Computed values

Formula; Symmetry; System; measured; Theory; Remark; Result
Ir2ZnB2; No. 139; -3.6% (001) biaxial strain, out-of-plane dimension fixed; -; PBE; without LO-TO splitting; top optical phonon 771 cm-1
1T-PtSe2; P-3m1; -3% biaxial strain in the (0001) plane, other dimensions held; -; MS2; -; "density of states within about 0.2 eV of the Fermi level 0.196 states/eV per atom; mean Fermi velocity 4.784 10⁵ m/s"
CuSbSe2; No. 99; -; CuSbSe2 (Pnma): formation enthalpy = -98.5 kJ/mol, or -0.255 eV/atom (298 K, EMF); rev-vdW-DF2; doubtful: it includes the strain energy of another functional's geometry; energy of formation -0.04 eV/atom
L12 Fe3Ni; -; (111)-plane biaxial strain: -1.2%; -; PBEsol; -; volume 10.4 Å³/atom
Ge2As2Te5; No. 164; +2.4% (0001) biaxial strain, out-of-plane dimension fixed; -; HSE03; -; computed band gap 0.46 eV
Ge7C; No. 156; -; -; PBEsol; -; "density 5.364 g/cm³; mean distance to the nearest neighbour 2.287 Å; lattice constant a 3.830 Å; lattice constant c 12.68 Å; mean distance from the C site to its 4 nearest neighbours 2.212 Å"
AuNiSn2; No. 162; -; -; MACE-MPA-0 (machine-learned potential); -; lowest optical phonon at the zone centre (negative if imaginary) 43.95 cm⁻¹
Mg2GeSiN4; Pc; +1.6% uniaxial strain along [100], other dimensions held; -; PBEsol; -; "hole mass (harmonic mean over directions) 1.579 m_e; energy relative to the unstrained cell 2.578 meV/atom; uniaxial stress, positive in tension 4.737 GPa"
anatase HfO2; No. 141; -; HfO2 (phase not stated): smallest direct gap = 5.9 eV; PBE; -; computed smallest direct gap 4.783 eV
IrPtSi2; No. 11; (010)-plane biaxial strain: -1%; -; LDA; -; computed band gap 0.00 eV
cubic LaAlO3; No. 221; -1.5% axial strain in the [110] direction; -; r2SCAN+D3(BJ); -; mean electron mass 0.53 m_e
CuZnCr4O8; No. 119; (100)-plane biaxial strain: +1.2%; -; MACE-MPA-0 (machine-learned potential); doubtful; "energy relative to the unstrained cell 2.255 meV/atom; mean in-plane stress, positive in tension 2.821 GPa"